crystal  symmetry  system  method  result
CoNi (0 1 0)  Pnma  film thickness 7.9 Å  r²SCAN  surface formation energy 2.28 J/m2
SrPdRuGe2  I-4m2  (100) surface, 6.3 Å film  LDA (VWN)  calculated bandgap energy 0.00 eV